According to r2SCAN molecular dynamics, the recoil ejection of S from the surface of initially adsorbate-free Mo(110) slab with S added at an areal density of 10.7 nm⁻² (outermost S atom with 3 S-Mo bonds to the surface, 5.605 eV recoil along the outward surface normal, 0.84 nm² cell, 0 K, single trajectory) has a gain in potential energy (at 9.38 fs) of 1.26 eV, a gain in potential energy (at 21.23 fs) of 3.08 eV, a gain in potential energy (at 37.96 fs) of 4.31 eV, a gain in potential energy (at 57.39 fs) of 4.81 eV and a gain in potential energy (at 87.11 fs) of 4.96 eV.
At the r2SCAN molecular dynamics level, one impact of a neutral 25 eV Ar atom on initially bare monoclinic HfO2(-111), after adding 5.3 HF per nm² (θ = 0° from the surface normal, impact parameter b = 1.68 Å (H, depth 0.8 Å) and 1.51 Å (O, depth 1.7 Å), T_slab = 0 K, depth = 0 at the topmost host atom, negative above) (remark: the total energy wasn't well conserved; one trajectory, not a mean) shows a gain in potential energy (at 134.7 fs) of 9.35 eV and a gain in potential energy (at 296.7 fs) of 6.85 eV.
At the r2SCAN molecular dynamics level, one impact of a neutral 25 eV Ar atom on clean Ru(0001) (incidence ⊥ surface, two top-layer Ru atoms 1.49 and 1.54 Å off the incident axis, slab T = 0 K, depth from the top host atom (+ below, − above)) (remark: one trajectory, not a mean) shows a gain in potential energy (at 36.4 fs) of 17.18 eV, a gain in potential energy (at 74.8 fs) of 13.75 eV, a gain in potential energy (at 95.2 fs) of 14.16 eV, a gain in potential energy (at 113.2 fs) of 17.17 eV, a gain in potential energy (at 147.4 fs) of 12.65 eV and a gain in potential energy (at 164.4 fs) of 11.04 eV.
At the r2SCAN molecular dynamics level, the recoil ejection of H from the surface of hydroxylated MgO(111), with 13.1 bridging OH per nm² (5.644 eV primary knock-on atom H in the topmost position, 1 H–O bond to the slab, directed along the normal toward vacuum, 0.91 nm² cell, 0 K, one simulation) shows a gain in potential energy (at 1.81 fs) of 2.68 eV, a gain in potential energy (at 4.72 fs) of 4.63 eV, a gain in potential energy (at 9.66 fs) of 5.17 eV and a gain in potential energy (at 16.9 fs) of 5.37 eV.